Calculated properties

With r2SCAN+rVV10, we obtain for the reaction Ni* + PEt3(g) → Ni(PEt3)* at the added Ni atom (originally bonded to 4 Cl) on NiCl2(10-14) with a single NiCl2 unit added (lateral cell area of 1.44 nm²) (remark: not checked against measurements; another spin state is close in energy) a reaction energy of the ligand's uptake of -2.59 eV.